First-principles data

* dissociation of an isolated Si$_3$Cl$_8$ molecule into SiCl$_3$SiClSiCl$_3$ and Cl⁻ upon capture of a free electron, parent molecule: octachlorotrisilane: ωB97M-V//ωB97X-D3(BJ) (remark: not checked against measurements) thermochemical onset at 0 K 0.94 eV
* gas-phase dissociative ionization e⁻ + HNEt2 → CH3CH2NHCH2CH2⁺ (rearranged) + H + 2 e⁻, parent molecule: diethylamine: ωB97M-V//ωB97X-D3(BJ) thermochemical onset at 0 K 9.02 eV
* dissociative electron attachment to gas-phase AlH(PH$_3$) producing AlH⁻ and PH$_3$: PBE0-D3(BJ)//ωB97X-D3(BJ) (remark: not checked against measurements) thermochemical onset at 0 K 0.04 eV
* the gas-phase ion-pair formation e⁻ + LaS → La⁺ + S⁻ + e⁻: r²SCAN-D4//ωB97X-D3(BJ) (remark: not checked against measurements; an atom's spin-orbit lowering may be too small) thermochemical onset at 0 K 9.11 eV
* electron-attachment-induced fragmentation of vapor-phase AlOCl into AlCl⁻ and neutral O: B2GP-PLYP-D3(BJ)//ωB97X-D3(BJ) (remark: not checked against measurements) thermochemical onset at 0 K 4.28 eV
* gas-phase dissociative electron attachment e⁻ + SnMe3(OH) → SnMe2(OH)⁻ + CH3: r²SCAN-D4//ωB97X-D3(BJ) (remark: not checked against measurements) thermochemical onset at 0 K 0.84 eV
* electron-attachment-induced fragmentation of vapor-phase TeF$_6$ into TeF$_5$⁻ and neutral F: r²SCAN-D4//ωB97X-D3(BJ) (remark: not checked against measurements) thermochemical onset at 0 K -0.87 eV
* gas-phase ion-pair formation e⁻ + Mo(NtBu)H2 → MoH2⁻ + NtBu⁺ (rearranged) + e⁻: B2GP-PLYP-D3(BJ)//ωB97X-D3(BJ) (remark: not checked against measurements) thermochemical onset at 0 K 9.87 eV
* gas-phase dissociative ionization e⁻ + MoO2Cl(NEtMe) → MoOCl(NEtMe) + O⁺ + 2 e⁻: PBE0-D3(BJ)//ωB97X-D3(BJ) (remark: not checked against measurements; a ground state's spin is unsure) thermochemical onset at 0 K 20.15 eV
* gas-phase dissociative ionization e⁻ + AlMe(OtBu) → Al(OtBu) + CH3⁺ + 2 e⁻: r²SCAN-D4//ωB97X-D3(BJ) (remark: not checked against measurements) thermochemical onset at 0 K 11.63 eV
* electron-induced dipolar dissociation of gaseous HCNH into H⁻ and HNC⁺, parent molecule: iminomethyl radical: B2GP-PLYP-D3(BJ)//ωB97X-D3(BJ) (remark: not checked against measurements) thermochemical onset at 0 K 12.89 eV
* gas-phase DEA channel NI$_2$ + e⁻ → NI⁻ (as loosely bound fragments) + I: PBE0-D3(BJ)//ωB97X-D3(BJ) (remark: not checked against measurements) thermochemical onset at 0 K -0.02 eV
* SiOF⁺ formation from gas-phase SiOFBr (e⁻ + SiOFBr → SiOF⁺ + Br + 2e⁻): r²SCAN-D4//ωB97X-D3(BJ) (remark: not checked against measurements) thermochemical onset at 0 K 13.86 eV
* the gas-phase dissociative electron attachment e⁻ + SeO2Cl2 → SeOCl2⁻ + O: ωB97M-V//ωB97X-D3(BJ) (remark: not checked against measurements) thermochemical onset at 0 K -0.72 eV
* gas-phase dissociative electron attachment e⁻ + Co(allyl)(CO)3 → Co(allyl)(CO)2⁻ + CO: PBE0-D3(BJ)//ωB97X-D3(BJ) (remark: not checked against measurements; the double hybrid and the other functionals disagree) thermochemical onset at 0 K 0.14 eV
* gas-phase ion-pair formation e⁻ + Mo(EtCp) → Mo⁺ + EtCp⁻ + e⁻: ωB97M-V//ωB97X-D3(BJ) (remark: not checked against measurements) thermochemical onset at 0 K 7.50 eV